First-principles data

1. freestanding (011)-oriented Hf0.5Zr0.5O2 thin film 8 cation layers thick, cut from the ferroelectric orthorhombic Pca2_1 phase, 1 NH3 adsorbed for every 37 Å² of each face, alternately stacked Hf and Zr planes, polar direction parallel to c: PBEsol on r²SCAN+rVV10 geometries (remark: not checked against measurements; includes the effect of the field from its faces' net charge; it may have no barrier to the lower form; rough, as the bare film leaves this phase; only metastable) mean NH3 uptake energy per molecule, relative to the adsorbate-free film (negative if downhill) -0.313 eV
2. Pt–Bi pair (neutral atoms, isolated), lowest electronic state found, relative to the separated-atom limit: scalar-relativistic CCSD(T) (remark: not checked against measurements; lacks spin-orbit coupling, which matters here) E_int at R = 1.2 Å 166.8 eV, E_int at R = 1.3 Å 108.2 eV, E_int at R = 1.4 Å 69.36 eV, E_int at R = 1.5 Å 43.72 eV, E_int at R = 1.6 Å 26.57 eV, E_int at R = 1.8 Å 8.089 eV
3. atomic Cl adsorbed on Si-terminated MnP-type RhSi(011) (axes b < a < c) precovered with 3.8 (Cp) per nm², 1.58 nm² cell: optB88-vdW//rev-vdW-DF2 (remark: the same calculation in rev-vdW-DF2 missed its lab check on clean surfaces; the layer rearranges into a higher form than its reference, and a lower one may exist; the search may have missed a lower arrangement of the layer; the clean surface's cell may differ in width) adsorption energy penalty vs. the clean surface (positive = weaker binding) 0.56 eV
4. bare (0001) face of ruthenium, reaction Ru(tmm)(CO)3 → C7H5O3Ru* + H* (by C-H scission; Ru(tmm)(CO)3 = tricarbonyl(trimethylenemethane)ruthenium) at a full inhibitor layer of butanethiol (bound by BuSH → C4H9S* + ½ H2; 5.7 per nm²), less one molecule per cell,, in-plane cell area 1.57 nm², pressure of the gas 10 Pa: transition-state theory on optB88-vdW//r²SCAN+rVV10 (remark: not checked against measurements; an unconfirmed saddle; assumes that the H is carried off; with estimated vibrations) log10 of the net rate per site in s⁻¹ at 150 °C, ignoring competing reactions -8.0, log10 of the net rate per site in s⁻¹ at 250 °C, ignoring competing reactions -6.7, log10 of the net rate per site in s⁻¹ at 350 °C, ignoring competing reactions -5.8
5. Al3Sc (scandium trialuminide) (space group Pm-3m), freestanding 0.71 nm thick membrane with (111) surface orientation, made, 3-atomic-layer-thick film: RPBE on rescaled r²SCAN geometries N(E_F) 0.529 states/(eV atom)
6. interstitially incorporated W in amorphous Ni50Ta50, initially placed in the largest voids and relaxed, averaged over sites: r²SCAN (remark: a learned potential made the glass) Bader effective charge of W at its stable site, positive for electron loss -0.34 e, Bader atomic volume of W in the relaxed resting position 18.0 Å3, local magnetic moment of W in the relaxed position 0.0 μ_B, minimum interatomic distance to W at its resting site 2.49 angstrom
7. amorphous In-Ga-Zn-O (In:Ga:Zn = 1:2:1), Ga atom (bonded to 4 O; 2.65 Å from the defect) at interstitial H (charge -1; as H on metal; nearest metals Ga at 1.5 Å, Ga at 2.7 Å, In at 2.8 Å, Ga at 3.0 Å and Ga at 3.0 Å): r²SCAN (remark: such values missed their lab check; a learned potential made the glass; usually not the lowest form at this charge; includes a lasting rearrangement of the glass; the sign means little, as η is near 1) C_Q (e²qQ/h) of ⁷¹Ga -14.2 MHz, asymmetry η_Q of the quadrupole coupling tensor 0.93
8. amorphous SiO2 with 4.1 OH per nm², reaction [C4H10O2Si]H* + HfCp(NMe2)3 → [C4H10O2Si]Hf(C5H5)(NMe2)2* + HNMe2 (HfCp(NMe2)3 = (cyclopentadienyl)tris(dimethylamido)hafnium) at a full inhibitor layer of butyltrihydroxysilane (bound by Si(nBu)(OH)3 + H* → SiC4H11O2* + H2O; 2.8 per nm²), less one molecule per cell,, 1.45 nm² cell, gas at 10 Pa: transition-state theory on rev-vdW-DF2//r²SCAN+rVV10 (remark: not checked against measurements; one patch of a glass that a learned potential made; the slab has a lower form; with estimated vibrations) log10 of the net rate per site in s⁻¹ at 150 °C, ignoring competing reactions 4.1, log10 of the net rate per site in s⁻¹ at 250 °C, ignoring competing reactions 4.1, log10 of the net rate per site in s⁻¹ at 350 °C, ignoring competing reactions 3.8
9. low-density a-InGaZnO4 (ρ = 5.24 g/cm³), O atom (bonded to 2 In, 1 Ga and 1 Zn at 1.84 to 2.40 Å), undefected host, quenched structure no. 2: LAK on r²SCAN geometries (remark: such values missed their lab check; a learned potential made the glass) ¹⁷O quadrupole coupling constant (C_Q) -3.11 MHz
10. cyclo[C(CH3)(SiI)CHCHCHCH] adsorbed on Si-terminated PtSi(011) (axes b < a < c): RPBE//rev-vdW-DF2 (remark: the same calculation in rev-vdW-DF2 missed its lab check) formation energy relative to CH4(g), SiH4(g), HI(g) and H2(g) 6.41 eV
11. Si(111), with one H on each top Si atom, then modified (added H: 3.5 per nm²), recoil ejection of SiH2 from the surface, recoil group: whole SiH2, direction: outward normal, Si-Si bonds to surface: 2, depth of group's Si below highest atom: 0.94 Å, cell: 1.15 nm², temperature: 0 K: r²SCAN (remark: Bader's method divides the host's own bonds unreliably) Bader partial charge on the recoil silicon atom before it is kicked 1.36 e, mean Bader charge ⟨q_Si⟩ of its bonding partners before the recoil 0.54 e
12. gaseous WF4(NH2)⁺, singlet, cation of: amidotetrafluorotungsten: ωB97X-D3(BJ) net atomic charge of tungsten in the Hirshfeld scheme 1.17 e, Hirshfeld (stockholder) charge of each F atom -0.09 e, Hirshfeld charge of the amido ligand 0.19 e
13. amorphous HfO2 with 6.7 OH groups/nm², C atom (bonded to H and 2 C; one of 5 alike) of intact adsorbed benzaldehyde, surface concentration Γ = 0.84 nm⁻²: PBEsol ΔSCF on r²SCAN+rVV10 geometries (remark: its lab check passed, but had no case like this; one small patch, and a learned potential made the glass; less sure, as electrons probably drifted into a level that the hole pulls down) E_B(C 1s) (adsorbate-free surface E_vac = 0, calibrated to one experimental line) 289.98 eV
14. acetic acid adsorbed on amorphous Si2N2O with 1.7 NH2, 3.4 OH and 3.4 NH per nm², molecularly adsorbed at 0.85 per nm²: HSE06-D3//r²SCAN+rVV10 (remark: not checked against measurements; one small patch, and a learned potential made the glass; the surface is metastable, as it has a lower form) adsorption energy E_ads (negative = exothermic) -1.03 eV
15. interstitial H in amorphous In-Ga-Zn oxide (In:Ga:Zn = 4:2:3), 168-atom sample no. 4: HSE06 (relaxed in HSE06) (remark: a learned potential made the glass; not checked against measurements; the RPA puts such levels lower in energy) level depth E_C − ε(+1/-1) with each charge at its own most stable site (charge -1 limited to the hydride form) -1.03 eV, E_C − ε(+1/-1) with each charge state at its lowest-energy site -0.75 eV
16. gas-phase dissociative electron attachment e⁻ + SiF(OMe) → Si(OMe) + F⁻: CCSD(T)//ωB97X-D3(BJ) (remark: not checked against measurements) thermochemical threshold at 0 K 3.18 eV
17. Cl segregant at the coincidence interface between Rh(111) and β-Si3N4(0001), solute in place of Rh, 1.1 Å away from the interface plane, areal density one solute per 1.56 nm², 25:3 cell matching, rotation angle 30°, Si3N4 in-plane strains of 2% and 2%: r²SCAN (remark: not checked against measurements; an idealized interface, with no sites tried inside the Si3N4) solute segregation energy, referenced to a substitutional site in bulk Rh (negative values favour segregation) -2.34 eV
18. amorphous In-Ga-Zn oxide (In:Ga:Zn = 10:1:1), In atom (neighbours O at 2.15, 2.16, 2.18, 2.22 and 2.61 Å; H at 1.90 Å; nearest metal In at 3.06 Å; 1.9 Å from the defect) at an O vacancy holding one H (charge +1; as H on metal; the missing O was bonded to 3 In; nearest metals In at 2.1 Å, In at 2.3 Å, In at 2.4 Å, In at 2.9 Å and Zn at 3.2 Å): LAK on r²SCAN geometries (remark: such values missed their lab check, which had only other elements; a learned potential made the glass) ¹¹⁵In quadrupolar coupling constant C_Q 222 MHz, asymmetry η_Q of the quadrupole coupling tensor 0.74
19. LuCuSb2 (space group P4/nmm), r2SCAN-optimized geometry: r²SCAN ballistic-limit conductance per cross-sectional area, current crossing the (001) plane 0.221 ×10¹⁵ S/m², ballistic-limit conductance per cross-sectional area, current crossing the (100) plane 0.504 ×10¹⁵ S/m², ballistic-limit conductance per cross-sectional area, current crossing the (110) plane 0.445 ×10¹⁵ S/m², ballistic-limit conductance per cross-sectional area, current crossing the (101) plane 0.473 ×10¹⁵ S/m², ballistic-limit conductance per cross-sectional area, current crossing the (111) plane 0.432 ×10¹⁵ S/m²
20. amorphous hydrogenated silicon with 10 at.% hydrogen content (simulated as H12Si108), reaction Si-Si + H2O → Si-OH + H-Si of one molecule with one Si-Si bond, for a typical Si–Si bond of 2.34 Å, with 4 Si neighbors on the attacked atom and 4 on the leaving atom, whose other bonds make angles of 106°, 106° and 109° with this bond: rev-vdW-DF2 on r²SCAN+rVV10 geometries (remark: the same calculation in r2SCAN+rVV10 missed its lab check on reaction energies; a learned potential made the glass; other bonds change too; some cells of the glass have a lower form) reaction energy relative to the gas-phase molecule and the pristine glass (negative = exothermic) 1.41 eV
21. perovskite-type PrAlO3, fully relaxed, space group R-3c, pseudocubic a ≤ b ≤ c, single-domain response at constant strain, 0 K: LDA (remark: not checked against measurements) relative permittivity ε_r in the c direction from the D–E chord between ±1 MV/cm 22.7, induced polarization ΔP_c (E ∥ c, 1 MV/cm) 1.92 μC cm⁻², stored energy density ∫E dP from 0 to 1 MV/cm along c 0.96 J/cm³
22. gaseous ReI3⁺, quartet, cation of: rhenium triiodide: ωB97X-D3(BJ) net atomic charge of rhenium in the Hirshfeld scheme 0.35 e, Hirshfeld (stockholder) charge of each I atom 0.22 e, Hirshfeld spin density on Re 2.52, per-atom I Hirshfeld spin population 0.16
23. an O vacancy with added NH near the interface of amorphous Al2O3 on amorphous In3GaZn2O8, 0.4 Å into the amorphous In3GaZn2O8 from interface 1: HSE (remark: one site in one model; a metastable level; the glass itself may hold the carrier; includes a wider rearrangement of the stack; this method missed its lab check) E(+3/+2) − E_V, with E_V of amorphous In3GaZn2O8 1.93 eV
24. reaction HOCl + SiH(OSiH3)3 → HCl + Si(OH)(OSiH3)3 in aqueous solution, purely implicit solvation in pure water, undissociated molecules at 1 M: ωB97M-V/SMD//B3LYP-D4 (remark: checked against only a few measurements) ΔG at 25 °C -357.9 kJ/mol, electronic energy of reaction -366.2 kJ/mol